Calculated properties

MgCaSbH in No. 129 by LDA (VWN) → computed min. direct gap 1.113 eV
Ag<sub>2</sub>BaGeSSe<sub>3</sub> in No. 1, +2% [100] uniaxial strain by DFT-PBEsol (remark: doubtful: the gap is so narrow that the bands may be crossed or inverted) → computed min. direct gap 0.083 eV
ZnNiNa<sub>2</sub>O<sub>4</sub> in No. 10, -1.2% [100] uniaxial strain by HISS (remark: doubtful) → computed min. direct gap 2.060 eV
Zr<sub>3</sub>Si<sub>3</sub>N<sub>8</sub> in No. 166 by DFT-HSE06 → computed min. direct gap 2.670 eV